We ran PBEsol+D3 on buetschliite (K<sub>2</sub>CaC<sub>2</sub>O<sub>6</sub>) (uniaxial strain ∥ [1-100]: +3%) (remark: doubtful) and found that its hole mass (harmonic mean over directions) is 2.198 m_e.

When MoCoGe (P-62m) is calculated with DFT (PBE), the density of states within about 0.2 eV of the Fermi level is 0.921 states/eV per atom, the spin polarisation near the Fermi level is -19.09 % and the largest spin moment on one atom is 0.839 μB.

We ran DFT (PBE) on AlB2-type TaB2 (P6/mmm) and found that its density of states within about 0.2 eV of the Fermi level is 0.354 states/eV per atom, its mean Fermi velocity is 8.457 10⁵ m/s, its Drude plasma energy (mean over directions) is 9.033 eV, its Drude plasma energy (in the basal plane) is 8.893 eV, its Drude plasma energy (along c) is 9.306 eV and its resistivity times mean free path, ρλ (mean over directions) is 5.821 10⁻¹⁶ Ω m².

We ran r2SCAN meta-GGA on Ga7Te10 (R32) (+2.4% uniaxial strain along [1-100], other dimensions held) and found that its energy relative to the unstrained cell is 1.832 meV/atom and its uniaxial stress, positive in tension is 0.823 GPa.

We ran DFT (PBEsol) on Mg<sub>2</sub>CdZnS<sub>4</sub> (C2/m) (remark: doubtful) and found that its hole mass (harmonic mean over directions) is 0.884 m_e.

When HfCrAs<sub>4</sub> (Cm) is calculated with PET-OMat-S (machine-learned potential), the volume is 17.8 Å³/atom.

We ran PBE+D3(BJ) on WMo2ReS8 (P3m1) (+1% biaxial strain in the (0001) plane) and found that its net magnetic moment is 0.04 μB/atom.

We ran DFT (PBEsol) on HfWO<sub>5</sub> (Pm) (+1% (001) biaxial strain) and found that its volume is 13.8 Å³/atom.